With r²SCAN+rVV10, we obtain for a wurtzite-type ZnO(0001) capacitor with V-terminated VN(111) electrodes at zero bias (8 cation planes thick, rock-salt VN strained to fit the film, single domain) (remark: not checked against measurements) a bulk ⟨Δz⟩ (mean out-of-plane polar cation–anion offset) of 0.63 Å.
Calculations on an O atom (neighbours Zn at 1.97 Å (which has 4 O), In at 2.18 Å (5 O), In at 2.20 Å (6 O), In at 2.25 Å (6 O)) in amorphous In-Ga-Zn oxide (In:Ga:Zn = 5:1:3) (defect-free, quenched sample 5, 1 eV broadening, energy scale calibrated to ZnO's measured peak) with r²SCAN with half a core hole (remark: such values missed their lab check; a learned potential made the glass) yield an onset energy of the oxygen K-edge NEXAFS spectrum at the 0.25 Mb level of 531.66 eV, an E$_{centroid}$ (O K-edge XAS, 528–548 eV) of 538.35 eV, an E$_{peak}$ (O K-edge XAS, peak 1 of 3) of 534.0 eV, an energy of the 2nd of 3 peaks in the O K-edge XANES of 537.9 eV and a photon energy at the 3rd of 3 O K-edge absorption maxima of 539.1 eV.
With rev-vdW-DF2, we obtain for a bilayer of GaSe-type Ga2SSe (S-Ga-Ga-Se from the bottom) on ZrS2 in AbC BccB stacking (sites lettered from the bottom, anions in capitals, strained to a common lattice) (remark: not checked against measurements) an electrostatic potential jump from the vacuum below to the vacuum above of 282.1 mV, a rigid-layer shear (C) mode frequency of 13.3 1/cm and a layer-breathing mode (LBM) frequency for rigid layers of 33.1 1/cm.
Calculations on the Al–vacancy complex (Al$_{Hf}$–V$_{O}$) in monoclinic hafnium oxide [P2$_{1}$/c, no. 14] (on the O site with 4 Hf neighbours at a mean 2.20 Å, net spin 1 μB at charge 0 and 0 μB at charge -1, in a metastable form at charge 0) with HISS (remark: such values missed their lab check) yield an emission FWHM at 0 K for electron capture in charge state 0 of 0.50 eV.
With binary-encounter-Bethe (BEB) theory on G0W0 levels//ωB97X-D3(BJ), we obtain for gaseous BBr3(OMe2) (name: tribromo(dimethyl ether)boron) (remark: not checked against measurements) an incident electron energy at maximum ionization cross section of 66 eV.
With ωB97X-D3(BJ), we obtain for the transition state of the gas-phase protolysis Nb(CH3)3Cl2 + N2H4 → Nb(NH2NH)(CH3)3Cl + HCl (singlet path) an imaginary frequency ν‡ (absolute value) of 591 1/cm and a net charge of the first reactant fragment from Hirshfeld population analysis of -0.26 e.
Calculations on cleavage through a sheet of Se on Ru sites in the (0001) plane of Ru [P63/mmc] (3.95 Se per nm² or 1 per 4 primitive cells of the plane, neutral cell, cut between atomic planes 2.13 Å apart, with Se in the crystal before cleaving) with r2SCAN meta-GGA yield a Se Bader charge of -0.18 e, a shortest Se-Ru interatomic distance of 2.472 Å and an expansion perpendicular to the sheet of 0.04 Å.
Calculations on one impact of a neutral 5 eV O atom on amorphous SiO$_{2}$ with 1.4 free OH groups per nm² (incident along the normal, on a line that passes 0.34 Å from O 0.6 Å below the top and 1.46 Å from Si 1.2 Å below the top, slab at 0 K) with r²SCAN+rVV10 on r²SCAN geometries (remark: not checked against measurements; one trajectory, not a mean; a learned potential made the glass) yield a lasting energy change of the relaxed slab holding the O and whatever left it, at rest, relative to the untouched slab and the free projectile of -2.40 eV.